Within rev-vdW-DF2, NH2 adsorbed on Ru(0001) precovered with 2.0 tmm per nm² (1.02 nm² cell, tmm: trimethylenemethane) is found to have a shortest bond from adsorbate N to surface Ru of 2.12 Å and a N-H bond length within the adsorbate of 1.02 Å.